DFT results

Formula & Case & Theory & Mean Born effective charge of Tm [e] & Mean Born effective charge of Zr [e] & Mean Born effective charge of O [e] \\
\hline
P42/nmc-phase ZrO2 whose cation sites are 6.25% Tm and whose O sites are 1.56% vacant, the vacancies compensating the dopant & stress-free, Zr30Tm2O63 SQS supercell, one configuration & r2SCAN+rVV10 & 3.98 & 5.42 & -2.71 \\